Simulation summary

RPBE//rev-vdW-DF2 gives the reaction CH2C(CH)O* → CHC(CH)O* + H* on Ru(10-15) an activation barrier from the adsorbed reactant of 0.90 eV.

rev-vdW-DF2 predicts that breakdown of MoO(CH₃)Cl₂ already adsorbed on molybdenum (110) into MoOCl₂* and CH₃* (remark: this method missed its lab check; a bond is so stretched that an adsorbate may be little more than its pieces; the barrier may be far too high, as the path may not begin at the reactant's lowest pose; further bonds break past the saddle) has an activation barrier from the adsorbed reactant of 0.35 eV.